First-principles data

At the BEEF-vdW level, Ge2Nb5Ti (Amm2) (remark: doubtful: it includes the strain energy of another functional's geometry) shows an energy of mixing from Ti3Ge and Nb3Ge in the Cmcm structure of 23.58 meV/atom.